crystal & space group & functional & logarithmic derivative of the magnetic moment with respect to volume & bulk modulus [GPa] \\
\hline
tetragonal Sc$_3$InAl$_2$ & P4/mmm & DFT (r2SCAN) & 0.97 & 77.9 \\
tetragonal FeCoAl$_2$ & P4/mmm & DFT (r2SCAN) & 2.04 & 151 \\
antiperovskite Ti3TlN & - & DFT (r2SCAN) & 3.09 & 150 \\
monoclinic Fe$_2$CoPt$_2$ & C2/m & DFT (r2SCAN) & 0.42 & 206 \\
tetragonal Ag$_4$SnF$_{10}$ & I4/m & DFT (r2SCAN) & 0.10 & 89.1 \\
SrMn4S8 & R-3m & DFT (r2SCAN) & 0.41 & 37.2 \\
GdCu5 & F-43m & DFT (r2SCAN) & 0.05 & 119 \\
monoclinic Y$_8$Ag$_2$Zn & C2/m & DFT (r2SCAN) & 0.78 & 51.5 \\
Ba8P5Se & I-4 & r2SCAN+rVV10 & -1.00 & 36.7 \\
NiSeCl & Pmmn & r2SCAN+rVV10 & 0.69 & 31.1 \\
tetragonal Ba$_5$Ga$_2$Bi & I4/mcm & DFT (r2SCAN) & 0.64 & 22.0 \\
rhombohedral Fe$_5$Al$_2$ & R$\bar{3}$m & DFT (r2SCAN) & 0.93 & 138 \\